DFT results

Y2TaNbO8 (C222), +2.4% uniaxial strain along [001]
functional: GGA-PBE
total energy per atom referenced to zero strain: 2.935 meV/atom
uniaxial stress (tension positive): 2.713 GPa

InGaSe2 (I222, orthorhombic), (001) in-plane biaxial strain of +2%, no out-of-plane cell relaxation
functional: GGA-PBE
total energy per atom referenced to zero strain: 4.057 meV/atom
average of the two in-plane principal stresses (tension taken as positive): 1.240 GPa

Cr2Nb2C3Si (P3m1, trigonal), +1% (0001) biaxial strain
functional: PET-OMat-S (machine-learned potential)
total energy per atom referenced to zero strain: 2.207 meV/atom
average of the two in-plane principal stresses (tension taken as positive): 3.105 GPa

MnFeNi6 (P4/mmm), +0.8% uniaxial strain along [001]
functional: MEAM (force field)
total energy per atom referenced to zero strain: 0.363 meV/atom
uniaxial stress (tension positive): 1.297 GPa